compound; case; functional; remark; change in Griffith work of interfacial separation per solute atom (Rice-Wang, negative if embrittling), solute at the energetically preferred site on either fracture surface [eV]
interstitial B at the Σ9 (221)[1-10] symmetric tilt grain boundary in fluorite CoSi2; one solute atom per 1.27 nm²; PBEsol; not checked against measurements; -0.24